Computed values

Compound & Symmetry & System & Theory & Remark & Result \\
\hline
Al4SrO7 & C2/c, no. 15 & (111) surface plane & r²SCAN & - & γ_surf 1.28 J m-2 \\
InZr3C & Pm-3m, no. 221 & - & r²SCAN & - & magnetic moment per atom 0.00 μ_B/atom \\
La4O10 & C2/m, no. 12 & - & r²SCAN & - & maximum local magnetic moment 0.56 μ_B; saturation magnetisation μ_0M_s 0.00 T; ferromagnetic stabilization energy relative to the lowest competing magnetic order -3 meV per magnetic atom \\
Ni3GaSi5 & C2/c & - & r²SCAN & - & calculated band gap 0.00 eV \\
ScTiCo2Si2 & Pmn21 & - & r²SCAN & - & K0 150 GPa \\
Pd2CaAs2 & Pccn, no. 56 & - & r²SCAN & - & shear modulus 32 GPa; Young modulus 86 GPa \\
PbHgPtPd & Cmcm, no. 63 & - & r²SCAN & - & magnetic moment per atom 0.00 μ_B/atom \\
RbCu(OH)4 & Amm2 & - & r2SCAN+rVV10 & - & enthalpy of formation -1.11 eV/atom \\
SrO3 & Aea2, no. 41 & Sr-site Rb & the study of a defect (r2SCAN, against HSE06's band edges, with one trapped carrier's self-interaction removed) & - & mid-gap defect formation energy in the most favourable chemical-potential limit -0.17 eV \\
LiGeNbO5 & Pnma, no. 62 & - & r²SCAN & - & enthalpy of formation -2.42 eV/atom \\
Pd12RuFe3 & P4/mmm, no. 123 & (110) surface plane & r²SCAN & - & γ_surf 1.86 J m-2 \\
CdBe4Po4Te & I-4, no. 82 & H interstitial defect & r2SCAN, against HSE06's band edges & - & donor energy level below the bottom of the conduction band 1.74 eV; acceptor charge transition level referenced to the VBM 0.45 eV; ionization energy of the deepest defect level, measured from the nearer band edge 0.45 eV; formation energy of interstitial H⁺ with the Fermi level at the valence band maximum 1.44 eV \\
Si7C3O2N4 & Cmc21, no. 36 & - & r²SCAN & - & shear modulus 117 GPa; Young modulus 279 GPa \\
LiIn7V7O32Cl & P1, no. 1 & - & r2SCANh & - & calculated band gap 4.54 eV \\
RhLa3Te3 & I4132, no. 214 & - & r2SCAN+rVV10 & - & shear modulus 16 GPa; Young modulus 43 GPa \\
Pd20Y3Si6 & Fm-3m, no. 225 & - & r²SCAN & - & average volume per atom 15.7 A^3/atom \\
AlGaPt & R-3m, no. 166 & - & r²SCAN & - & enthalpy of formation -0.81 eV/atom \\
aragonite CaCO3 & Pnma, no. 62 & start: r²SCAN & G0W0 from r2SCAN & - & minimum over k of Ec(k) − Ev(k) in r2SCAN-based G0W0 8.01 eV; lowest direct bandgap relative to the fundamental bandgap (one-shot GW from r2SCAN) 0.00 eV \\
OsBeSi & Pnma & (011) surface & r²SCAN & - & γ_surf 1.62 J m-2 \\
La5CSb3 & P63/mcm, no. 193 & (11-20) surface plane & r²SCAN & - & work function φ 3.41 eV \\
rutile CrO2 & P42/mnm, no. 136 & - & r²SCAN & - & shear modulus 125 GPa; Young modulus 321 GPa \\
S6O17 & P1, no. 1 & - & r²SCAN & - & average volume per atom 14.5 A^3/atom \\
Ti2HfSr4O10 & P21, no. 4 & (001) surface plane & the study of adsorption in HSE06+D4 (starting from r2SCAN's structures) & - & adsorption energy E_ads of CO calculated using HSE06 with the D4 dispersion correction -1.00 eV \\
BaCa7Mn15BeP16 & Cm & - & r²SCAN & the magnetic order is undecided & maximum local magnetic moment 3.93 μ_B; saturation magnetisation μ_0M_s 0.07 T; ferromagnetic stabilization energy relative to the lowest competing magnetic order -383 meV per magnetic atom \\
Ni20Sn3B6 & Fm-3m & interstitial C & r²SCAN & - & total magnetic moment of the cell with one extra C atom relative to the pristine cell 0.00 μ_B \\
NaWO3 & Pnma & - & r²SCAN & - & ρ_calc 7.38 g/cm^3; energy above the convex hull of competing phases -1 meV atom⁻¹; E_coh per atom 5.80 eV/atom; density of states at the Fermi energy 0.21 per eV per atom \\
W2AlLiN4 & Pnnm, no. 58 & - & r²SCAN & - & ρ_calc 10.49 g/cm^3; energy above the convex hull of competing phases -59 meV atom⁻¹; E_coh per atom 6.07 eV/atom \\
Bi12Se19 & R-3m, no. 166 & (0001) surface plane & r2SCAN+rVV10 & - & work function φ 5.81 eV \\
SnHgCu2Te4 & Pnma, no. 62 & - & r2SCAN+rVV10 & - & K0 30 GPa \\
KRbO & Pnma, no. 62 & - & HSE06 & - & calculated Eg (direct) 3.59 eV; calculated band gap in the presence of spin-orbit coupling 3.59 eV \\
ScBiY2S6 & Ibca, no. 73 & (110) surface plane & r²SCAN & - & γ_surf 0.58 J m-2 \\
YGeSb2 & Cmcm, no. 63 & (010) surface plane & r²SCAN & - & work function φ 4.84 eV \\